{"compound": "amorphous InGaZnO4", "system": "Zn atom (neighbours O at 1.92, 1.96 and 1.97 Å; nearest metal Ga at 2.94 Å; 1.75 Å from the defect) with the most spin in its sphere at an O vacancy (charge +1; the missing O was bonded to 3 In and 1 Zn; nearest metals Zn at 1.8 Å, In at 2.2 Å, In at 2.4 Å, In at 2.5 Å and Zn at 3.0 Å)", "method": "LAK on r2SCAN geometries", "remark": "a learned potential made the glass; this form is never the stable one in HSE06", "net s spin on the atom (in its PAW sphere) [electrons]": 0.071, "net p spin on the atom (in its PAW sphere) [electrons]": 0.062, "net d spin on the atom (in its PAW sphere) [electrons]": -0.001}